DFT results

- wurtzite aluminium nitride [P6<sub>3</sub>mc], complex formed by a substitutional Si impurity at the Al site and a substitutional Zr impurity at the Al site (SiAl–ZrAl), charge 0, spin 1, about C1 symmetry, nucleus: N with 1 Si at 1.71 Å, 2 Al at 1.86 to 1.92 Å and 1 Zr at 2.18 Å, 2.18 Å from the atom with the most spin: DD-PBE0 on HSE06 geometries (remark: the sign means little, as η is near 1) ¹⁴N NQCC -1.12 MHz